Calculated properties

We ran DFT-PBEsol on Ba5Ta2Nb2O15 (#164) and found that its bulk modulus B is 125 GPa.
We ran DFT-PBEsol on BeGeAsP (#24) and found that its bulk modulus B is 83 GPa.
When Sc3In2GaN6 (#12) is calculated with MACE-MPA-0 (machine-learned potential), the bulk modulus B is 180 GPa.
We ran SevenNet-l3i5 (machine-learned potential) on Hg5ZnSe3Te3 (Cm) and found that its bulk modulus B is 38 GPa.
When Al6PN2As3 (#157) is calculated with DFT-PBE, the bulk modulus B is 91 GPa.
When Mg3ICl5 (#157) is calculated with PET-OMAD-S+D3(BJ) (machine-learned potential), the bulk modulus B is 22 GPa.
We ran PET-OMat-S (machine-learned potential) on Na3Ag2Cl5 (#71) and found that its bulk modulus B is 30 GPa.
When SrCdAlSi2 (#156) is calculated with DFT-PBE, the bulk modulus B is 51 GPa.
We ran DFT-PBE on Sn3SiGe4 (#215) and found that its bulk modulus B is 51 GPa.
When Hf4PtCd (#12) is calculated with PET-OMat-S (machine-learned potential), the bulk modulus B is 125 GPa.
We ran SevenNet-0 (machine-learned potential) on Cr3Fe4 (#12) and found that its bulk modulus B is 130 GPa.
We ran DFT-PBE on CsSrCl3 (Cmcm) and found that its bulk modulus B is 17 GPa.